Calculated properties

| Compound | Space group | Case | Method | Remark | Result |
|---|---|---|---|---|---|
| Zr2MoPd | P4/mmm | - | HSE06 | - | atomic volume 18 A^3/atom |
| K3LaTb2S6 | C2/m | - | SCAN+rVV10 | doubtful: it includes the strain energy of another functional's geometry | E$_{f}$ -2.2 eV atom⁻¹ |
| trigonal CsPbInCl$_{6}$ | P312, #149 | -2.4% axial strain in the [11$\bar{2}$0] direction | r²SCAN | - | strain energy E$_{s}$ 0.473 meV per atom; uniaxial normal stress (compression negative) -0.163 GPa |
| Cu3Au3As2 | Fmmm | - | r2SCAN+D3(BJ) | - | E$_{f}$ 0.5 eV atom⁻¹ |
| HgSnBiAs | I212121 | - | GGA-PBEsol | without LO-TO splitting | highest optical phonon frequency at Γ 193 cm-1 |
| monoclinic Zn$_{2}$Si$_{2}$Bi$_{3}$Sb | C2, #5 | - | HSE06 | - | atomic volume 30 A^3/atom |
| trigonal Pb$_{2}$CdI$_{6}$ | P$\bar{3}$1m, #162 | under biaxial strain of -2.25% in the (0001) plane, other dimensions fixed | LDA | - | calculated minimum direct band gap 2.441 eV |
| trigonal Mg$_{2}$LaAs$_{2}$ | P$\bar{3}$m1, #164 | - | OFR2 | - | atomic volume 23 A^3/atom |